DFT results

ZrReS$_{4}$ (C2/m, #12) / HSE (remark: doubtful: the cells may differ in a second way, such as a distortion that only some of them made, so their differences needn't come from the stated change) / computed VBM–CBM gap 0.00 eV
In$_{5}$P$_{3}$S$_{3}$ (Pmm2, #25) / HSE / computed VBM–CBM gap 1.80 eV